At the PW6B95-D3(BJ)//ωB97X-D3(BJ) level, the pre-abstraction complex for SiH$_2$Cl$_2$ + O → SiHCl$_2$ + OH (gas phase) (triplet) (remark: not checked against measurements) shows an enthalpy relative to the separated reactants at 298 K of -7.3 kJ/mol.